| Compound | Case | Theory | Remark | Local s spin magnetization inside the PAW sphere [electrons] |
|---|---|---|---|---|
| low-density amorphous InGaZnO$_{4}$ (5.53 g/cm³) | H atom (neighbours Zn at 1.60 Å (which has 2 O), In at 2.01 Å (5 O); nearest O at 2.81 and 2.82 Å) at an O vacancy holding one H (charge 0; as H on metal; the missing O was bonded to 2 In, 1 Ga and 1 Zn; nearest metals Zn at 1.6 Å, In at 2.1 Å, In at 2.7 Å, Ga at 3.2 Å and Zn at 3.5 Å) | HSE06 on r²SCAN geometries | a learned potential made the glass; this form is never the stable one in HSE06 | 0.049 |